Simulation summary

## diamond cubic Si (Fd-3m), N on Si's site next to interstitial O, charge +1, atom: O with 2 Si at 1.61 to 1.65 Å, part of the defect
PBEsol ΔSCF on r²SCAN geometries results
remark: such values missed their lab check; one k-point can split like atoms by about 0.3 eV
O 1s core-level shift with respect to the oxygen interstitial in the 0 charge state: 0.63 eV

## amorphous phase of In-Ga-Zn-O with 4:1:1 cation stoichiometry, O atom (of a hydroxyl; neighbours Zn at 1.99 Å (which has 5 O), Ga at 2.07 Å (5 O), In at 2.24 Å (6 O); H at 1.025 Å; 1.03 Å from the defect) at interstitial H (charge +1; as a hydroxyl; nearest metals Zn at 2.3 Å, In at 2.6 Å, Ga at 2.7 Å, In at 2.7 Å and In at 2.9 Å)
HSE06 ΔSCF on r²SCAN geometries results
remark: a learned potential made the glass; includes a lasting rearrangement of the glass; without the cell's charged background, about 0.2 eV higher per unit of positive charge
oxygen 1s core-level binding energy minus its mean value in the film without defects: 0.90 eV

## amorphous InGaZnO4 of low density (4.75 g/cm³), O atom (neighbours Ga at 1.86 Å (which has 3 O), Zn at 1.88 Å (4 O), In at 2.23 Å (6 O), Zn at 2.31 Å (5 O); 2.87 Å from the defect) at interstitial H (charge -1; as H on metal; nearest metals Ga at 1.6 Å, Zn at 2.4 Å, Ga at 3.3 Å, Zn at 3.4 Å and Zn at 3.5 Å)
r²SCAN ΔSCF results
remark: not checked against measurements; a learned potential made the glass; usually not the lowest form at this charge; without the cell's charged background, about 0.2 eV higher per unit of positive charge
oxygen 1s core-level binding energy minus its mean value in the film without defects: -0.10 eV

## aminated monoclinic HfO2(001) (bridging NH2: 3.8 nm⁻², bridging OH: 3.8 nm⁻²), O atom (in C2H3O2; bonded to C, and to 2 Hf of the surface) of reacted acetic acid (split into C2H3O2 (on Hf) and H (on N)), adsorbate coverage of 0.95 per nm²
HSE06 ΔSCF on r²SCAN+rVV10 geometries results
remark: not checked against measurements; the surface is metastable, as it has a lower form; other products may be lower
E_B(O 1s) − E_B(O 1s, O bonded to C in AcOH gas): -1.78 eV

## alpha-quartz silicon(IV) oxide (No. 154), O vacancy defect neighboring a P dopant on a Si site, charge -1, atom: O with 1 Si at 1.63 Å and 1 P at 1.67 Å, 1.5 Å from the defect
PBEsol ΔSCF on r²SCAN geometries results
remark: such values missed their lab check
O 1s binding energy shift with respect to the pristine bulk: -1.25 eV

## amorphous phase of In-Ga-Zn-O with 2:1:1 cation stoichiometry, O atom (of a hydroxyl; neighbours Zn at 1.92 Å (which has 4 O), In at 2.28 Å (6 O), In at 2.33 Å (5 O); H at 0.991 Å; 0.99 Å from the defect) at interstitial H (charge -1; as a hydroxyl; nearest metals Zn at 2.4 Å, Zn at 2.5 Å, In at 2.6 Å, In at 2.8 Å and In at 3.0 Å)
LAK ΔSCF on r²SCAN geometries results
remark: a learned potential made the glass; metals trap two of the electrons, and in HSE06 such forms are almost never as stable as charge +1; without the cell's charged background, about 0.2 eV higher per unit of positive charge
oxygen 1s core-level binding energy minus its mean value in the film without defects: 1.21 eV

## amorphous InGaZnO4 with an amorphous Al2O3 overlayer, O atom (bonded to 3 Al at 1.77 to 2.00 Å; 2.2 Å from the defect's centre; 5.4 Å into the amorphous Al2O3 from the interface) at an O vacancy (charge +2; 5.1 Å into the amorphous Al2O3 from the interface) in a stack
r²SCAN ΔSCF on HSE06 geometries results
remark: atoms' shifts narrowly missed their lab check; one small model of the interface; includes a wider rearrangement of the stack
O 1s chemical shift relative to the same atom in the absence of the defect: 1.04 eV

## TiN(001)/amorphous HfO2/TiN(001) with an excess of 5.2 O atoms nm⁻², O atom (bonded to 1 H at 0.97 Å, 1 Ti at 2.00 Å and 1 Hf at 2.39 Å; bonded to the added H; 2.1 Å into the amorphous HfO2 from the electrode's outer plane) at interstitial H (2.4 Å into the amorphous HfO2 from the electrode's outer plane) in a stack
r²SCAN ΔSCF results
remark: atoms' shifts narrowly missed their lab check; one small model of the interface; the stack has a lower, rebuilt form; the shift's zero is unsure by a few tenths of an eV
ΔBE(O 1s) vs. the defect-free a-HfO2 average at 3–5.5 Å from the metal: 1.13 eV

## amorphous indium gallium oxide with an atomic In:Ga ratio of 1:1, O atom (neighbours Ga at 1.81 Å (which has 4 O), Ga at 1.83 Å (4 O), In at 2.19 Å (6 O); 1.63 Å from the defect) at an O vacancy (charge +2; the missing O was bonded to 1 In and 3 Ga; nearest metals In at 2.0 Å, Ga at 2.3 Å, Ga at 2.5 Å, Ga at 2.6 Å and Ga at 2.9 Å)
r²SCAN ΔSCF results
remark: not checked against measurements; a learned potential made the glass; without the cell's charged background, about 0.2 eV higher per unit of positive charge
oxygen 1s core-level binding energy minus its mean value in the film without defects: 0.46 eV

## cubic diindium trioxide, Ti dopant on an In site, charge +1, on the In site with 6 O at 2.13 to 2.23 Å, atom: O with 1 Ti at 1.97 Å and 3 In at 2.22 to 2.32 Å, 2.0 Å from the defect
HSE06 ΔSCF on r²SCAN geometries results
remark: such values missed their lab check
O 1s binding energy shift with respect to the pristine bulk: 0.44 eV

## monoclinic ZrO2 (P21/c), vacancy of O, charge 0, on the O site with 4 Zr at 2.15 to 2.27 Å, atom: O with 4 Zr at 2.12 to 2.34 Å, 2.5 Å from the defect
r²SCAN ΔSCF results
remark: such values missed their lab check
oxygen 1s core-electron binding energy minus its value at the same site in the defect-free lattice: 0.09 eV
O 1s binding energy minus its site-averaged value in the defect-free lattice: 0.31 eV
initial-state O 1s binding-energy shift with respect to the corresponding site in the pristine crystal: 0.18 eV
final-state term of the O 1s CLS (referenced to the equivalent site in the defect-free bulk): -0.09 eV

## amorphous Al2O3 between Mo(110) electrodes with 6.2 more O per nm², O atom (bonded to 1 Si at 1.64 Å and 2 Al at 1.82 to 1.95 Å; bonded to the added Si; 3.9 Å into the amorphous Al2O3 from the electrode's outer plane) at Si on Al's site (2.9 Å into the amorphous Al2O3 from the electrode's outer plane) in a stack
r²SCAN ΔSCF results
remark: atoms' shifts narrowly missed their lab check; one small model of the interface; the stack has a lower, rebuilt form; includes a wider rearrangement of the stack
O 1s chemical shift relative to the same atom in the absence of the defect: 1.84 eV

## SiO2 on 4H-SiC(11-20), O atom (bonded to 2 Si at 1.59 Å with an angle of 174°; 3.2 Å from the defect's centre; 2.2 Å into the amorphous SiO2 from the interface) at a Si dangling bond (backed by three C) with added F (charge 0; 0.2 Å into the 4H-SiC from the interface) in a stack
r²SCAN ΔSCF on HSE06 geometries results
remark: atoms' shifts narrowly missed their lab check; one small model of the interface
O 1s chemical shift relative to the same atom in the absence of the defect: -0.13 eV

## wurtzite ZnO (P63mc), Pb on Zn's site, charge 0, atom: O with 4 Zn at 1.98 to 2.00 Å, 3.3 Å from the defect
PBEsol ΔSCF on r²SCAN geometries results
remark: such values missed their lab check
O 1s binding energy shift with respect to the pristine bulk: 0.09 eV

## Mo(110), with half a layer of O in threefold hollows (2×1), O atom (in C6H15O3Si; bonded to C and Si, and to Mo of the surface) of reacted Si(OEt)4 (split into C6H15O3Si (on Mo and O) and C2H5O (on Mo)), coverage 0.89 per nm²
RPBE ΔSCF on r²SCAN+rVV10 geometries results
remark: not checked against measurements; other products may be lower
core-level O 1s binding-energy shift (relative to O bonded to C and Si in gaseous Si(OEt)4, after adding the adsorbate-free surface's work function): 0.16 eV

## amorphous phase of In-Ga-Zn-O with 4:2:3 cation stoichiometry, O atom (of those within 4 Å) whose 1s level changes most at an O vacancy (charge +2)
LAK ΔSCF on r²SCAN geometries results
remark: not checked against measurements; a learned potential made the glass; without the cell's charged background, about 0.2 eV higher per unit of positive charge; some sites aren't minima in HSE06; some sites include a lasting rearrangement of the glass
mean O 1s core-level binding-energy shift over 21 sites (relative to the O mean in the defect-free film): 0.48 eV
shift in O 1s core-electron binding energy (ΔCEBE) from the O average of the film without defects, minimum of 21 sites: -1.02 eV
highest of 21 site-resolved oxygen 1s binding-energy shifts, with the oxygen mean in the defect-free film taken as zero: 1.52 eV
O 1s BE shift vs. the defect-free film's O mean (average of the 3 sites with 2 In, 1 Ga, and 1 Zn nearest neighbors): 0.81 eV
site-averaged oxygen 1s core-electron binding energy shift (ΔCEBE) for the 3 sites bonded to 3 indium and 1 zinc atoms, relative to the oxygen mean in the defect-free film: 0.14 eV

## amorphous phase of In-Ga-Zn-O with 1:1:2 cation stoichiometry, O atom (neighbours Zn at 1.92 Å (which has 4 O), Zn at 2.01 Å (3 O), Zn at 2.07 Å (4 O), Zn at 2.14 Å (4 O); 2.5 Å from the defect) at an O vacancy holding one H (charge +1; as H on metal; the missing O was bonded to 1 In and 3 Zn; nearest metals Zn at 1.8 Å, In at 2.1 Å, Zn at 2.3 Å, Zn at 2.5 Å and Zn at 3.6 Å)
r²SCAN ΔSCF results
remark: not checked against measurements; a learned potential made the glass; without the cell's charged background, about 0.2 eV higher per unit of positive charge
oxygen 1s core-level binding energy minus its mean value in the film without defects: 0.53 eV

## OH-terminated 4H-SiC(0001) (one OH per surface Si atom), O atom (in ClMoO2; bonded to Mo; accepting an H bond from O; one of 2 alike) of the adsorbed product of the step O-H* + MoO2Cl2 → O-MoO2Cl* + HCl, adsorbate coverage of 1.02 per nm²
PBEsol ΔSCF on r²SCAN+rVV10 geometries results
remark: not checked against measurements; an idealized termination; the product may have lower forms; less sure, as electrons probably drifted into a level that the hole pulls down
E_B(O 1s) − E_B(O 1s, O bonded to Mo in MoO2Cl2 gas): -3.05 eV

## atomistic model 2 of SiO2 on the (001) surface of silicon, O atom (bonded to 2 Si at 1.62 to 1.67 Å with an angle of 119°; 1.4 Å from the defect's centre; 1.3 Å into the Si from the interface) at a regular Si-Si bond with added H and NH2 (charge 0; 0.4 Å into the Si from the interface) in a stack
r²SCAN ΔSCF on HSE06 geometries results
remark: atoms' shifts narrowly missed their lab check; one small model of the interface; includes this model's interface dipole
O 1s binding energy shift relative to the average inside the defect-free amorphous SiO2: -1.66 eV

## Al2O3(0001) (α phase, clean surface), O atom (bonded to C, and to Al of the surface) of intact adsorbed EtCOOH, adsorbate coverage of 0.73 per nm²
PBEsol ΔSCF on r²SCAN+rVV10 geometries results
remark: not checked against measurements; at best metastable, as a reacted form is lower; less sure, as electrons probably drifted into a level that the hole pulls down
core-level O 1s binding-energy shift (relative to O bonded to C in gaseous EtCOOH): 1.24 eV

## amorphous phase of In-Ga-Zn-O with 3:1:2 cation stoichiometry, O atom (neighbours Ga at 1.83 Å (which has 4 O), Ga at 2.02 Å (4 O), Zn at 2.12 Å (4 O), In at 2.14 Å (5 O); 1.69 Å from the defect) at an O vacancy (charge +2; the missing O was bonded to 1 In, 1 Ga and 2 Zn; nearest metals Ga at 1.9 Å, In at 2.4 Å, Zn at 2.4 Å, Zn at 2.9 Å and Zn at 3.0 Å)
r²SCAN ΔSCF results
remark: not checked against measurements; a learned potential made the glass; includes a lasting rearrangement of the glass; without the cell's charged background, about 0.2 eV higher per unit of positive charge
oxygen 1s core-level binding energy minus its mean value in the film without defects: 0.83 eV

## amorphous phase of In-Ga-Zn-O with 3:1:1 cation stoichiometry, O atom (neighbours Ga at 1.91 Å (which has 5 O), Zn at 1.98 Å (4 O), Zn at 2.06 Å (5 O), In at 2.08 Å (6 O); 3.38 Å from the defect) at an O vacancy (charge 0; the missing O was bonded to 2 In and 1 Zn; nearest metals In at 1.7 Å, Zn at 1.8 Å, In at 1.9 Å, In at 3.3 Å and Zn at 3.3 Å)
LAK ΔSCF on r²SCAN geometries results
remark: not checked against measurements; a learned potential made the glass; it may ionize in a larger cell; includes a lasting rearrangement of the glass
oxygen 1s core-level binding energy minus its mean value in the film without defects: 0.45 eV

## (2×2)-O/Ru(0001) (0.25 ML, hcp hollow), O atom (in O2; bonded to O, and to Ru of the surface) of reacted O3 (split into O (on Ru) and O2 (on Ru)), adsorbate coverage of 0.99 per nm²
RPBE ΔSCF on r²SCAN+rVV10 geometries results
remark: not checked against measurements; other products may be lower
O 1s XPS chemical shift referenced to O bonded to O in gas-phase O3, with the work function of the surface without adsorbate added: -6.09 eV

## amorphous In-Ga-Zn oxide (In:Ga:Zn = 1:2:1), O atom (neighbours Ga at 1.83 Å (which has 5 O), Ga at 1.88 Å (4 O), In at 2.14 Å (6 O); 2.69 Å from the defect) at interstitial H (charge -1; as H on metal; nearest metals Zn at 1.7 Å, Ga at 1.9 Å, Zn at 2.6 Å, Ga at 2.9 Å and In at 3.0 Å)
LAK ΔSCF on r²SCAN geometries results
remark: not checked against measurements; a learned potential made the glass; usually not the lowest form at this charge; includes a lasting rearrangement of the glass; without the cell's charged background, about 0.2 eV higher per unit of positive charge
oxygen 1s core-level binding energy minus its mean value in the film without defects: -0.83 eV